Compound	Symmetry	Functional	Result
triclinic Ag2SrSiSe3S	P1, #1	r²SCAN+rVV10	electron effective mass at 3° from [110] 0.16 m0; electron effective mass at 4° from [101] 0.26 m0; electron effective mass at 6° from [011] 0.40 m0
YCuW2O8	P2/c	r²SCAN	conduction-band density-of-states effective mass 4.3 m0; effective DOS Nc (T = 300 K) 2.2e+20 cm^-3; gap to the next-higher conduction band 0.00 eV; effective mass of a hole (m*h) 3.1 m0; density-of-states mass md* for holes 3.1 m0; effective valence band density of states (300 K) 1.4e+20 cm^-3
monoclinic InPt2Pd4	C2/m, #12	r²SCAN	ε1 at 633 nm -15; optical dielectric constant (imaginary part, 633 nm) 20
Rb3TaTe4	I-43m	r²SCAN+rVV10	mean atomic volume 42 Å^3/atom
Gd2Zn2SbAsO2	P4mm	r²SCAN	⟨q_Bader⟩(Gd) 2.04 e; ⟨q_Bader⟩(Zn) 0.43 e; ⟨q_Bader⟩(Sb) -1.00 e; ⟨q_Bader⟩(As) -1.19 e; ⟨q_Bader⟩(O) -1.38 e
tetragonal Ga5Sc4Y	P4/mmm, #123	r²SCAN	bulk resistivity times mean free path along the axis where the product is largest 35.7 ×10⁻¹⁶ Ω m²
monoclinic Ag2Ba2Te3	C2/m, #12	r²SCAN+rVV10	formation energy per atom -1.2 eV atom⁻¹
orthorhombic Ir6Ti5Mg	Immm, #71	r²SCAN	first-neighbor distance r(Ti–Ir) 2.63 Å; first-neighbor distance r(Mg–Ir) 2.76 Å